According to r²SCAN+rVV10, SbAs<sub>3</sub>Te<sub>6</sub> [P2<sub>1</sub>/m] has a calculated Kane energy at the minimum direct band gap of 0.89 eV.

At the DFT-r2SCAN level, ordered Mg<sub>0.6</sub>Hg<sub>0.4</sub>Se [Imm2] shows a formation enthalpy of -0.97 eV atom⁻¹.

At the DFT-HSE06 level, Zn<sub>2</sub>ZrO<sub>4</sub> [C2/m] shows a calculated smallest valence-to-conduction band separation at the same k-point of 4.70 eV and a calculated band gap with SOC of 4.70 eV.

According to r²SCAN+rVV10, Ag3Bi7S12 [C2/m] has a crystal density of 6.84 g/cm3, a decomposition energy ΔE<sub>d</sub> (compound minus competing phases) of 2 meV/atom and a cohesive energy (E<sub>coh</sub>) of 3.31 eV atom⁻¹.

At the DFT-r2SCAN level, La<sub>2</sub>Mn<sub>2</sub>Si<sub>2</sub>N [C2/m] shows a calculated band gap of 0.00 eV.

At the DFT-r2SCAN level, the (102) surface of chalcopyrite CuGaS2 [I-42d] shows a surface energy of 0.61 J/m2.

According to r²SCAN+U, KFeMo<sub>2</sub>O<sub>8</sub> [P-3m1] has a bulk modulus B<sub>0</sub> of 41 GPa.

According to r²SCAN+D4, wolframite-type scandium orthotantalate [P2/c] has a crystal density of 6.94 g/cm3 and a decomposition energy ΔE<sub>d</sub> (compound minus competing phases) of -73 meV/atom.

According to DFT-r2SCAN, the (130) Ti<sub>2</sub>ZnN surface [Cmcm] has a surface energy of 2.04 J/m2.

At the DFT-r2SCAN level, the (114) surface of AgCu2AsTe4 [I-4] (remark: perhaps lowered by a distortion) shows a surface energy of 0.27 J/m2.

At the DFT-r2SCAN level, Mg13Ir3 [R-3c] shows a net magnetic moment μ of 0.00 μ_B/atom.

At the DFT-r2SCAN level, La2Cu2In [P4/mbm] shows a calculated band gap of 0.00 eV.

At the the bands' velocities (r²SCAN, with PBEsol's spin-orbit correction) level, Zr<sub>4</sub>GeTe<sub>5</sub> [C2/m] shows an ω<sub>p</sub> (r2SCAN + SOC correction, if any) of 2.59 eV.

At the r²SCAN+rVV10 level, La3Ga11 [Immm] shows a net magnetic moment μ of 0.00 μ_B/atom.

According to DFT-r2SCAN, the (210) surface of LaMg4Ni [Pmma] (no spin) has a surface energy of 0.94 J/m2.

At the rev-vdW-DF2 level, La2O [R-3m] (remark: the magnetic order is undecided) shows a net magnetic moment μ of 0.00 μ_B/atom.

According to r²SCAN+rVV10, strontium trisulfide [Aea2] has an average volume per atom of 24.6 Å^3/atom.

According to DFT-r2SCAN, Y<sub>3</sub>Ir<sub>3</sub>Zn [Cmcm] has a bulk modulus B<sub>0</sub> of 124 GPa.

At the DFT-r2SCAN level, Cs2Ti2O5 [C2/m] shows a modulus of elasticity in shear of 31 GPa and an E of 79 GPa.

At the r²SCAN with independent particles and HSE06's gap, where absorption reaches 1 per μm level, YInSe<sub>2</sub> [R-3m] (remark: by direct transitions alone, 1.02 eV above the indirect gap) shows a threshold energy hν for an absorption coefficient of 1 per micron of 2.27 eV.

According to DFT-r2SCAN, the (101) La<sub>2</sub>SiP surface [Cmcm] has a work function Φ of 2.98 eV.

According to DFT-r2SCAN, Hf<sub>2</sub>TaInC<sub>2</sub> [P6<sub>3</sub>/mmc] has a resistivity ρ at 300 K of 17.5 micro-ohm cm.

At the DFT-r2SCAN level, Tb6RhCd5 [Immm] (remark: 4f moments left out) shows a net magnetic moment μ of 0.00 μ_B/atom.

According to r²SCAN, for the best-conducting or the mean polarisation, TiTa<sub>5</sub>C<sub>6</sub> [C2/m] (remark: above a zero of ε1 at 2.38 eV that is too damped to count) has a ħω_p of the lowest plasmon (most conductive polarisation or polarisation average) of 23.97 eV.